Computed values

* SiB4CP4 (space group #160): GGA-PBE bulk modulus B 170 GPa
* Bi2ZnBa (space group #139): r2SCAN+rVV10 bulk modulus B 39 GPa
* MoWGdB6 (space group #51): r²SCAN bulk modulus B 248 GPa
* SnPtMg (space group #216): r²SCAN bulk modulus B 103 GPa